Calculated properties

We ran DFT (PBEsol) on Cr1 O1 in No. 131 ((001) biaxial strain, ε = -0.8%) and found that its lattice strain perpendicular to the (001) planes is 0.653 %.
When Al2 Co3 in No. 123 ((001) biaxial strain, ε = +1%) is calculated with DFT (PBEsol), the lattice strain perpendicular to the (001) planes is -1.360 %.
When Ge1 Mo1 Si3 W1 in No. 99 ((001) biaxial strain, ε = +2.25%) is calculated with r2SCAN meta-GGA, the lattice strain perpendicular to the (001) planes is -0.752 %.
When CoPt4 in I4/mmm (+1.6% biaxial strain in the (001) plane) is calculated with DFT (PBEsol), the lattice strain perpendicular to the (001) planes is -1.966 %.
When Ge1 Ir4 La2 Si3 in No. 115 ((001) biaxial strain, ε = -1.2%) is calculated with r2SCAN meta-GGA, the lattice strain perpendicular to the (001) planes is 1.200 %.
We ran DFT (PBEsol) on Al1 Ga1 In2 Ni12 in No. 139 ((001) biaxial strain, ε = -0.8%) and found that its lattice strain perpendicular to the (001) planes is 1.087 %.
When Ga1 Na1 Te2 in No. 115 ((001) biaxial strain, ε = -1%) is calculated with HSE06 hybrid DFT, the lattice strain perpendicular to the (001) planes is 0.770 %.
When Au1 Pd2 Pt1 in No. 123 ((001) biaxial strain, ε = +3%) is calculated with r2SCAN meta-GGA, the lattice strain perpendicular to the (001) planes is -4.636 %.
When Al1 Fe1 Sn1 in No. 107 ((001) biaxial strain, ε = +2.25%) is calculated with DFT (PBEsol), the lattice strain perpendicular to the (001) planes is -2.564 %.
We ran r2SCAN meta-GGA on Ba2 Nb5 O9 in No. 123 ((001) biaxial strain, ε = +1%) and found that its lattice strain perpendicular to the (001) planes is -0.635 %.
When stannite Cu$_{2}$HgSnSe$_{4}$ in No. 121 ((001) biaxial strain, ε = -1.2%) is calculated with r2SCAN meta-GGA, the lattice strain perpendicular to the (001) planes is 1.603 %.
When Co1 Ni2 Pd1 in No. 123 ((001) biaxial strain, ε = -1%) is calculated with DFT (PBEsol), the lattice strain perpendicular to the (001) planes is 1.300 %.